At the DFT-r2SCAN level, CoPtO2 delafossite (remark: not checked against measurements) shows a Fermi surface area (both spin channels included) of 13.8 Å⁻², an average Fermi velocity of 10.5 ×10⁵ m/s and a density of states at the Fermi level of 0.0855 states/(eV atom).
At the ωB97M-V/SMD//B3LYP-D4 level, aqueous-phase Si–N bond breaking by HF in silicon nitride modeled by the SiF3-NHSi(NH2)3 cluster (3 additional explicit H₂O, etchant at 1 mol L⁻¹, associative reaction path) (remark: this method missed its lab check) shows a G_rel of the 3rd intermediate (adduct, T = 25 °C, zero at isolated reactants) of -66.7 kJ/mol, a G(TS4) − G(separated reactants) for Si-N cleavage at 25 °C of -57.5 kJ/mol and a free energy of the product complex with respect to the isolated reactants at 25 °C of -67.6 kJ/mol.
According to LAK on r2SCAN geometries, an O atom (neighbours Ga at 1.98 Å (which has 5 O), Zn at 1.98 Å (4 O), Zn at 2.01 Å (4 O), In at 2.31 Å (5 O); 2.42 Å from the defect) at an O vacancy with one H 4.3 Å away (charge 0; as H on metal; the missing O was bonded to 3 Ga; the metals nearest to the vacant site are Ga at 1.7 Å, Zn at 2.0 Å, In at 2.1 Å, Ga at 3.1 Å and Zn at 3.4 Å) in amorphous In-Ga-Zn oxide (In:Ga:Zn = 1:4:1) (remark: not checked against measurements; a learned potential made the glass; this form is never the stable one in HSE06) has an oxygen-17 isotropic hyperfine coupling (HFC) of -37.9 MHz, a ¹⁷O HFC tensor principal value of least magnitude of -29.6 MHz, a ¹⁷O hyperfine coupling Ayy (intermediate-magnitude principal value) of -29.6 MHz and a largest-magnitude principal value of the ¹⁷O hyperfine tensor of -54.5 MHz.
According to DFT-HSE06, Y on the Hf site complexed with Ti on the Hf site in HfZrO4 in Pc (polar orthorhombic phase, Hf and Zr in alternate (001) planes, charge 0, spin 1/2, about C1 symmetry, nucleus: O with 1 Ti at 1.87 Å, 1 Zr at 2.25 Å and 1 Y at 2.55 Å, 2.26 Å from the atom with the most spin) (remark: a lower, rearranged state exists) has an isotropic part of the ¹⁷O hyperfine tensor of -46.2 MHz, an anisotropic ¹⁷O hyperfine coupling constant b (A∥ = a + 2b) of -58.3 MHz, a ¹⁷O quadrupolar coupling constant CQ of -5.43 MHz, an asymmetry of the EFG tensor of 0.62, a spin density integrated over the atom's Voronoi cell of 0.367 electrons and a s-orbital spin population in the atom's PAW sphere of 0.008 electrons.
According to RPBE on r2SCAN geometries, interstitial Li (Li_i) diffusion in Nb2N in P-31m (remark: not checked against measurements) has an in-plane migration barrier, (001) plane of 1.31 eV, an Em (3D) of 1.44 eV and a formation energy of the highest transition state for Li migration, referenced to bulk Li of 4.97 eV.
At the PBEsol on HSE06 geometries level, Zn on the Ga site complexed with Cl on the O site in β-Ga2O3 in C2/m (charge +1, spin 1/2, on the Ga site with 4 O at a mean 1.84 Å and the O site with 3 Ga at a mean 1.91 Å, about C1 symmetry, nucleus: Ga with 4 O at 1.82 to 1.88 Å, 3.12 Å from the atom with the most spin) (remark: the isotropic part lacks core polarization) shows an isotropic hyperfine parameter a(⁶⁹Ga) of -31.4 MHz and a dipolar hyperfine coupling T(⁶⁹Ga) (A∥ = A_iso + 2T) of 0.88 MHz.
At the PBE0-D3(BJ)/SMD//B3LYP-D4 level, aqueous-phase Si–N bond breaking by H3PO4 in silicon nitride modeled by the Si(OH)3-NHSiH3 cluster (6 additional explicit H₂O, etchant at 1 mol L⁻¹, associative reaction path) (remark: this method missed its lab check; the change with temperature is unreliable; ωB97M-V's Si-N barriers are far below those from measured etch rates) shows a lg(k/s⁻¹) per bond from Eyring theory at 80 °C and c(etchant) = 1 mol/L of 5.5 and a lg(k/s⁻¹) per bond from Eyring theory at 160 °C and c(etchant) = 1 mol/L of 4.8.
At the rev-vdW-DF2 level, SiH3SiH2 adsorbed on the Mo(321) surface precovered with 6.3 × 10^14 Br atoms/cm² (surface cell area 1.11 nm²) (remark: this method missed its lab check on clean surfaces; the layer rearranges into a higher form than its reference, and a lower one may exist; an adsorbate has partly split; an adsorbed state may be short-lived) shows a shift in adsorption energy vs. the clean surface (positive if weaker) of 1.72 eV.
At the RPBE on rescaled r2SCAN geometries level, interstitial C (C_i) diffusion in NiSi in Pnma (remark: not checked against measurements; one hop wasn't confirmed by a DFT saddle, so a barrier may be higher; reaching this path from the most stable site may cost more) shows a migration energy Em along [100] excluding zero-point energy of 0.87 eV and a ZPE-corrected migration barrier in the [100] direction (ZPE from r2SCAN) of 0.84 eV.
At the RPBE on rescaled rev-vdW-DF2 geometries level, an atomic O adlayer on the Al-terminated NiAl(100) surface (10.6 O atoms per nm²) (remark: the same calculation in rev-vdW-DF2 missed its lab check on pure metals; the clean slab may be magnetic; the layer reconstructs the surface, and other reconstructions may be lower; metastable, as a structure with a displaced host atom lies lower) shows an E_ads per O atom vs. gas-phase H2O − H2, negative when exothermic of -1.57 eV.
According to rev-vdW-DF2, SiH3SiHSiH3* on NbSi2(10-12) (Si-terminated) with 5.2 I per nm² pre-adsorbed (surface cell area 1.53 nm²) (remark: this method missed its lab check on clean surfaces; the surface itself rearranges; the layer rearranges into a higher form than its reference, and a lower one may exist) has a formation energy referenced to gas-phase SiH4 and H2 of -0.60 eV.
At the r2SCAN on HSE06 geometries level, the Si–vacancy pair in diamond (C) (charge +1, spin 1/2, about C2h symmetry, nucleus: C with 4 C at 1.52 to 1.55 Å, 1.52 Å from the atom with the most spin, mean of 4 alike) (remark: in a test radical the isotropic part was over 25% off the all-electron value) shows an isotropic ¹³C hyperfine coupling constant of -4.20 MHz and a b(¹³C) (where A∥ = a + 2b) of 2.16 MHz.